At the DFT-r2SCAN level, Zr3Au3Cu2 [P-62m] shows a density of states within about 0.2 eV of the Fermi energy of 0.934 states/eV per atom, an arithmetic mean of the Voigt and Reuss shear moduli of 47.46 GPa, a VRH Young's modulus of 128.1 GPa, a C11 of 213.1 GPa, a C12 of 93.50 GPa and a C13 of 125.0 GPa.

According to SCAN+rVV10, intermetallic TiCu$_2$Al$_2$ [I4/mmm, No. 139] has a density of states within about 0.2 eV of the Fermi energy of 0.342 states/eV per atom, a spin polarisation in the vicinity of the Fermi level of 18.65 % and a largest single-site spin moment (m$_{max}$) of 0.653 Bohr magnetons.